* amorphous As16Si8Te76: r2SCAN+D3 (remark: a learned potential made the glass) formation energy E_f 0.087 eV per atom
* a-GeSbSe (atomic ratio Ge:Sb:Se = 14:20:66): r2SCAN+rVV10 (remark: a learned potential made the glass) ⟨Z*⟩ of Ge 2.53 e, ⟨Z*⟩ of Sb 2.86 e, ⟨Z*⟩ of Se -1.40 e